Formula; Symmetry; Case; Functional; Remark; Result
NaRb₂P; P6₃/mmc, hexagonal; -; BLYP; -; volume 37.3 Å³ per atom
ordered Zn₂MgIn₀.₅Ga₀.₅; P1̄, triclinic; -; r2SCAN; -; mean distance from In to its 12 nearest neighbours 3.017 Å
Zr6AlCrO2; Amm2; -; PET-OMat-S (machine-learned potential); -; "transverse speed of sound in a polycrystal 3.213 km/s; elastic Debye temperature 408.9 K"
Ga₂MoNb₂; P4/mbm, tetragonal; (101) slab, d_slab = 10.9 Å; BEEF-vdW; -; density of states within about 0.2 eV of the Fermi level 0.611 states/eV per atom
KLiPdCl6; P312; -; PET-OMat-S (machine-learned potential); -; lowest optical phonon at the zone centre (negative if imaginary) 42.92 cm⁻¹
VAl5; -; (10-10) film, about 13 Å thick ({11-20} on the underlying hexagonal axes), with Tl for the outermost Al; PBEsol; -; net moment 0.13 μB per atom
zinc-blende gallium arsenide; F4̄3m, cubic; vanadium at the gallium position, sublattice concentration 1/16; HSE06; doubtful: it includes the strain energy of another functional's geometry; substitution energy 0.30 eV
CdHg3S2Te2; Amm2; neutral S-on-Te antisite (next to 4 Hg), 32-atom cell; HISS+SOC; -; "theoretical widest gap near the Fermi level 0.295 eV; theoretical gap between filled and empty levels 0.295 eV"